Calculated properties

* rearranged configuration of the OH-covered amorphous InGaZnO4 surface after exchange of 3.4 OH groups per nm² for Br, 1.16 nm² cell: r2SCAN+rVV10 (remark: a rebuilt layer, which a real surface needn't reach; one patch of a glass that a learned potential made) mean net atomic charge (Bader) of added Br with 1 Ga neighbors -0.54 e, d_Br-Ga (avg.), added Br bound to 1 Ga 2.288 Å
* nickel monoaluminide (Pm-3m), in shear on (110) along [1-11], other stresses relaxed: r2SCAN strain perpendicular to the slip plane at a shear strain of 1.4% 0.0 %, strain perpendicular to the slip plane at a shear strain of 3.5% 0.2 %, strain perpendicular to the slip plane at a shear strain of 7% 0.5 %, strain perpendicular to the slip plane at a shear strain of 10.5% 0.9 %, strain perpendicular to the slip plane at a shear strain of 14% 1.4 %, strain perpendicular to the slip plane at a shear strain of 17.5% 1.9 %
* gas-phase dissociative electron attachment e⁻ + SbMe2(iPr) → SbMe(iPr)⁻ + CH3: B2GP-PLYP-D3(BJ)//ωB97X-D3(BJ) (remark: not checked against measurements) 0 K thermochemical threshold energy 1.55 eV
* reaction Ru(chd)(CO)3* → Ru(cyclo[CH2CHCHCHCHCH])(CO)3* + H* on Ru(0001) precovered with 7.5 NH per nm², 1.59 nm² cell, chd: 1,3-cyclohexadiene: harmonic transition-state theory on RPBE//rev-vdW-DF2 (remark: a lower path, on which other bonds change too, may exist; may be too fast, as any rise to the separated fragments isn't counted; the reactant is unbound in this method, so this means little) log10 kf(200 °C) in s⁻¹ -8.7, log10 kf(300 °C) in s⁻¹ -4.7, log10 kf(400 °C) in s⁻¹ -1.9
* an intermediate of the gas-phase ligand exchange MoH2Cp2 + AlH3 → MoH3Cp + AlH2Cp, singlet, with both the old and the new bonds: r2SCAN-D4//ωB97X-D3(BJ) (remark: not checked against measurements) relative enthalpy at 298 K (vs. separated reactants) -7.3 kJ/mol
* gaseous SnCl2Br⁻, singlet, anion of: bromodichlorotin: ωB97X-D3(BJ) harmonic vibrational frequency of mode 1 of 6 (ascending order) 83 cm-1, harmonic vibrational frequency of mode 2 of 6 (ascending order) 90 cm-1, harmonic vibrational frequency of mode 3 of 6 (ascending order) 116 cm-1, harmonic vibrational frequency of mode 4 of 6 (ascending order) 209 cm-1, harmonic vibrational frequency of mode 5 of 6 (ascending order) 284 cm-1, harmonic vibrational frequency of mode 6 of 6 (ascending order) 306 cm-1
* the gas-phase reaction CrF → Cr + F: PBE0-D3(BJ) BDE at 298 K 462.7 kJ/mol, reaction entropy at 298 K and 1 bar 94 J/(mol K)
* wurtzite AlN alloyed with B at 4.17% of the cation sites, (0001) film at +1% biaxial strain, one quasi-random Al46B2N48 cell, lowest unconstrained path found for polarization reversal in 48 formula units: HSE06 on r2SCAN+rVV10 geometries (remark: not checked against measurements) ferroelectric switching energy barrier 80.5 meV per formula unit
* gaseous CF2Br, name: bromodifluoromethyl radical: ωB97M-V//ωB97X-D3(BJ) adiabatic ionization energy 8.26 eV
* low-cristobalite SiO2(101) carrying 4.9 surface-bound OCH3 species per nm², aniline adsorbed, 1.63 nm² cell, gas at 10 Pa: transition-state theory on optB88-vdW//r2SCAN+rVV10 (remark: not checked against measurements) common logarithm of the fraction of sites occupied by the intact molecule at equilibrium at 250 °C, disregarding reactions -6.5
* reaction CF2ClI(g) → CFClI(g) + F(g): r2SCAN-D4//ωB97X-D3(BJ) (remark: not checked against measurements) bond dissociation energy at 0 K 4.67 eV
* bare a-HfO2, reaction Hf* + 4 HCOOH(g) → Hf vacancy holding 4 H + Hf(HCOO)4(g) at a top Hf atom (originally bonded to 5 O), 1.19 nm² cell: ωB97M-V//r2SCAN+rVV10 (remark: r2SCAN+rVV10 missed its lab check on which materials etch; one patch of a glass that a learned potential made) energy of the overall reaction per atom removed -3.23 eV
* clean α-Al2O3(0001) slab, surface O atom (bonded to Al, and to Hf of the adsorbate; 2.1 Å above the adsorbate-free surface's top heavy atom) beside the adsorbed product of the step HfCl3* → HfCl2* + Cl* (earlier: HfCl4 dissociates at its bond to Cl), coverage 0.73 per nm²: r2SCAN ΔSCF on r2SCAN+rVV10 geometries (remark: its lab check passed, but had no case like this; the product may have lower forms) O 1s BE (vs. E_vac of the adsorbate-free surface, one-point calibration to experiment) 535.63 eV, O 1s chemical shift referenced to the substrate's own O 1s line 0.29 eV, O 1s core-level shift excluding final-state screening, relative to the same line of the substrate 0.55 eV, ΔBE_final(O 1s) vs. substrate peak -0.26 eV
* 6-layer stack of InSe in AbbA BccB CaaC AbbA BccB CaaC stacking, sites lettered from the bottom, anions in capitals: rev-vdW-DF2 (remark: not checked against measurements) lattice constant set equal to that of the freestanding monolayer 4.035 Å, layer-layer binding energy per vdW interface 15.87 meV Å⁻², electrostatic potential difference (vacuum above minus vacuum below) -26.9 mV, 2D sheet polarization normal to the plane (positive toward the top) -0.238 pC/m
* HZO (P-1), antimony replacing hafnium, an ordered alloy: HSE06 (remark: this method missed its lab check) highest stable defect charge state 1 e, lowest thermodynamically stable charge state -1 e
* W(CH3C(CH2)(CH3)N)((CH3)3CN)(N(CH3)2)2 adsorbed on Si-terminated tetragonal WSi2(112): optB88-vdW//rev-vdW-DF2 (remark: the same calculation in rev-vdW-DF2 missed its lab check) ΔE_form (ref. W(s), CH4(g), NH3(g), H2(g)) 6.43 eV